DFT results

Br/Si(100)-(2×1) (two Br per dimer, one on each atom), one impact of a neutral 50 eV Ar atom, incident along the normal, aimed at a point 0.1 Å from the highest atom, which is Br, on a line that passes 0.10 Å from Br 2.1 Å above the top and 0.70 Å from Si at the top, slab at 0 K
functional: r²SCAN molecular dynamics
remark: one trajectory, not a mean
kinetic energy of the atoms that stay (at the run's end, after 607 fs): 9.77 eV
gain in potential energy (at the run's end, after 607 fs): 16.38 eV
energy carried off by the damping that stands for the surrounding solid (at the run's end, after 607 fs): 15.82 eV